H₃PO₄-induced Si–C bond scission in Si(OH)₃–CH₃ (low-k OSG cluster model) in water, 3 further explicit waters, etchant at 1 mol/L, an alternative to the lowest path found, direct path with no adduct | LC-ωPBE-D3(BJ)/SMD//B3LYP-D4 (remark: this method missed its lab check) | Gibbs energy barrier at 25 °C (largest rise from the reactants or any minimum reached first) 184.1 kJ/mol
the aqueous cleavage of the Si-O bond of SiF3-OSiH3 (a cluster model of SiO2) by HF with H3O⁺, 3 further explicit waters, etchant at 1 mol/L, its parts already together, associative path | LC-ωPBE-D3(BJ)/SMD//B3LYP-D4 (remark: this method missed its lab check) | Gibbs energy barrier at 25 °C (largest rise from the reactants or any minimum reached first) 55.2 kJ/mol | log10 of the Eyring rate per bond in s⁻¹ (25 °C, 1 mol/L of preassociated etchant) 3.1
V–O bond cleavage in VO(OH)₂-OVO(OH)₂ (a cluster model of V₂O₅) by H₃PO₄ in aqueous solution, 3 further explicit waters, etchant at 1 mol/L, a path on which the metal first binds the new group | PBE0-D3(BJ)/SMD//B3LYP-D4 (remark: this method missed its lab check; the metal has fewer neighbors than in many solids, so may react far more easily than its film; the metal may hold too few waters; ωB97M-V's barriers on metals are below measured ones; forms with a further bridge, which can be much lower, were left out) | Gibbs energy barrier at 25 °C (largest rise from the reactants or any minimum reached first) 57.4 kJ/mol | log10 of the Eyring rate per bond in s⁻¹ (25 °C, 1 mol/L of etchant) 2.7
aqueous oxidation of the Si-Si bond of SiH2-SiH2 in the ring SiH2(SiH2)3 (a cluster model of amorphous silicon) by HO2⁻, 3 further explicit waters, etchant at 1 mol/L, a second alternative to the lowest path found, multistep oxidation | r2SCAN-D4/SMD//B3LYP-D4 (remark: this method missed its lab check) | Gibbs energy barrier at 25 °C (largest rise from the reactants or any minimum reached first) 25.7 kJ/mol